Calculated properties

- CsAl(SO4)2 (P-3m1): r2SCAN shifted to the HSE06 gap long-wavelength limit of the optical refractive index n_∞ 1.54, electronic part of the relative permittivity (ε_el) 2.36, index of refraction at 589 nm 1.54, birefringence Δn at long wavelengths 0.007, birefringence value (Δn) at λ = 589 nm 0.007, Abbe value 87
- LaIrPd2Al4 (R-3m): DFT (r2SCAN) mean atoms-in-molecules (AIM) charge on La 1.37 e, mean atoms-in-molecules (AIM) charge on Ir -3.15 e, mean atoms-in-molecules (AIM) charge on Pd -2.00 e, mean atoms-in-molecules (AIM) charge on Al 1.44 e
- LaMgNi2Ge2 (P-3m1): DFT (r2SCAN) Mg NQCC (absolute value) 5.08 MHz, frequency of the uppermost Mg NQR line 1.52 MHz, electric field gradient (EFG) V_zz at nickel nuclei 1.68 ×10²¹ V/m², nickel electric field gradient (EFG) asymmetry parameter 0.00, Ni NQCC (absolute value) 6.57 MHz, frequency of the uppermost Ni NQR line 3.28 MHz
- HfCo6Zn6 (Immm): DFT (r2SCAN) resistivity–mean free path product along the worst axis 20.6 ×10⁻¹⁶ Ω m², degree of transport spin polarisation 56 %
- Pb2GeSbS5 (Cmc21): r2SCAN+rVV10 electric field gradient (EFG) V_zz at germanium nuclei -5.36 ×10²¹ V/m², germanium electric field gradient (EFG) asymmetry parameter 0.24, Ge NQCC (absolute value) 25.4 MHz, frequency of the uppermost Ge NQR line 4.21 MHz, electric field gradient (EFG) V_zz at antimony nuclei -15.1 ×10²¹ V/m², antimony electric field gradient (EFG) asymmetry parameter 0.56
- CrRh4Al3 (Pmmm): DFT (r2SCAN) (remark: metallic, and in good metals electrons carry most of the heat) K/μ 2.03, longitudinal elastic wave velocity (v_l) 6.38 km s⁻¹, shear wave velocity 3.48 km s⁻¹, average elastic wave velocity v_m 3.88 km s⁻¹, characteristic Debye temperature Θ 487 K, minimal lattice thermal conductivity (k_min) 1.3 W/mK
- Li3PdGa3O8 (R-3m): DFT (r2SCAN) effective mass of holes in the a–b plane 3.0 mₑ, hole effective mass along [001] 3.1 mₑ
- Mg2RhZn6 (P42/mnm): DFT (r2SCAN) ΔH_f -0.2 eV per atom
- Ba3WO6 (P-1): DFT (r2SCAN) d_NN(W–O) 1.88 Å, d_NN(Ba–O) 2.58 Å
- BaLu2Te4 (Pnma): r2SCAN+rVV10 occupied Te 5s band centre relative to the VBM -10.56 eV, occupation n_5p per Te atom 4.8, occupied Te 5p band centre relative to the VBM -2.15 eV
- ScPdAl2 (Cmcm): DFT (r2SCAN) atomic volume 17 A^3/atom
- Y4In2O (P21/m): DFT (r2SCAN) density of electronic states at ε_F 0.33 per eV per atom
- CuAg2Au (P4/nmm): DFT (r2SCAN) ratio of absorption cross-section to particle volume for a small sphere suspended in water at wavelengths of 400 to 700 nm 35 μm²/μm³, ratio of absorption cross-section to particle volume for a small sphere suspended in water at wavelengths of 700 to 1350 nm 0.76 μm²/μm³
- NbMnIrGa (F-43m): DFT (r2SCAN) magnetization M 0.0 μB/atom
- SrCu2O3 (Cmmm): DFT (r2SCAN) conduction-band effective mass along b 1.8 mₑ, m_e* along a 2.6 mₑ, effective mass of electrons along the crystallographic c axis 24 mₑ
- Fr3Sn2Br9 (P-3m1): r2SCAN+rVV10 Sn 5s partial density of states at the Fermi level per eV per Sn atom 0.057, Sn 5p partial density of states at the Fermi level per eV per Sn atom 0.012, Br 4p partial density of states at the Fermi level per eV per Br atom 0.021
- LiNb2OTe4Cl10 (P1): r2SCAN+rVV10 plasma energy 0.91 eV, RMS Fermi velocity 2.18 ×10⁵ m/s, electrical resistivity times electron MFP 139 ×10⁻¹⁶ Ω m², plasma frequency along the direction where it is lowest 0.20 eV, ω_p,max 1.55 eV, ρ_0λ along the best axis 50.0 ×10⁻¹⁶ Ω m²
- MnPt6Al5 (C2/m): DFT (r2SCAN) electric field gradient (EFG) V_zz at manganese nuclei -1.70 ×10²¹ V/m², manganese electric field gradient (EFG) asymmetry parameter 0.22, Mn NQCC (absolute value) 13.6 MHz, frequency of the uppermost Mn NQR line 4.03 MHz
- double perovskite Pb2MgTeO6 (R-3): DFT (r2SCAN) d_NN(Te–O) 1.93 Å, d_NN(Mg–O) 2.09 Å, d_NN(Pb–O) 2.63 Å
- LaAcO2Te (I4mm): DFT (r2SCAN) elastic stiffness constant C11 148 GPa, elastic stiffness constant C12 36.9 GPa, elastic stiffness constant C13 38.6 GPa, elastic stiffness constant C33 100 GPa, elastic stiffness constant C44 20.5 GPa, elastic stiffness constant C66 48.9 GPa
- Ba2Ga3Al (Fmmm): DFT (r2SCAN) occupation n_5p per Ba atom 6.0, occupied Ba 5p band centre relative to E_F -13.70 eV, occupation n_4s per Ga atom 1.2, occupied Ga 4s band centre relative to E_F -6.21 eV, occupation n_4p per Ga atom 2.6, occupied Ga 4p band centre relative to E_F -1.93 eV
- LaIrPtGa2 (P4/nmm): DFT (r2SCAN) elastic stiffness constant C11 192 GPa, elastic stiffness constant C12 110 GPa, elastic stiffness constant C13 110 GPa, elastic stiffness constant C33 182 GPa, elastic stiffness constant C44 42.2 GPa, elastic stiffness constant C66 36.1 GPa
- CaIr2P (I41/amd): DFT (r2SCAN) ⟨V_Bader⟩(Ca) 12.2 Å^3, ⟨V_Bader⟩(Ir) 21.4 Å^3, ⟨V_Bader⟩(P) 14.2 Å^3
- TlCaMnBr6 (P-3): r2SCAN+U+rVV10 occupied Br 4p band centre relative to the VBM -1.93 eV